DFT results

interstitial C near the interface of SiO2 on 4H-SiC(1-100) (1.1 Å into the amorphous SiO2 from interface 1, bonded to 1 C + 1 O at charge +2, bonded to 1 O at charge -2) was studied in HISS (remark: one site in one model; one charge is only metastable; includes a wider rearrangement of the stack; its rebonding leaves an atom further out short of a bond; the same calculation in HSE06 missed its lab check), where its +2/+1 trap level above the valence band edge of 4H-SiC equals -0.10 eV and its -1/-2 trap level above the valence band edge of 4H-SiC equals 3.89 eV.